crystal & symmetry & system & method & result \\
\hline
Sc$_2$RhGeSi(0 0 1) slab & C2/m & thickness t = 8.4 Å & HSE06 & mean density of states in a window of roughly ±0.2 eV centred on E$_F$ 0.317 states/eV per atom \\
Sc$_8$C$_2$O(1 1 0) slab & C2/m & thickness t = 5.6 Å & PBEsol & mean density of states in a window of roughly ±0.2 eV centred on E$_F$ 1.291 states/eV per atom \\
NbVMo$_2$B$_4$(0 1 0) slab & Amm2 & thickness t = 4.7 Å & r2SCAN & mean density of states in a window of roughly ±0.2 eV centred on E$_F$ 0.738 states/eV per atom \\
LaSc2Ga2 & I4/mmm & (100) surface, 8.8 Å film & PBEsol & mean density of states in a window of roughly ±0.2 eV centred on E$_F$ 1.239 states/eV per atom \\
VW$_2$CN$_2$(11$\bar{2}$0) slab & P$\bar{6}$m2 & thickness t = 7.1 Å & HSE06 & mean density of states in a window of roughly ±0.2 eV centred on E$_F$ 0.360 states/eV per atom \\
ZrCu$_2$Zn(1 1 0) slab & Fm$\bar{3}$m & thickness t = 10.8 Å & r2SCAN+D3(BJ) & mean density of states in a window of roughly ±0.2 eV centred on E$_F$ 0.420 states/eV per atom \\
V$_3$Mo$_3$Al(1 0 0) slab & P$\bar{1}$ & thickness t = 10.2 Å & HSE12 & mean density of states in a window of roughly ±0.2 eV centred on E$_F$ 0.380 states/eV per atom \\
B19 TiAu(1 0 0) slab & Pmma & thickness t = 18.4 Å & r2SCAN & mean density of states in a window of roughly ±0.2 eV centred on E$_F$ 0.743 states/eV per atom; spin polarization around the Fermi energy 18.01 %; maximum atom-resolved spin moment 1.205 μB \\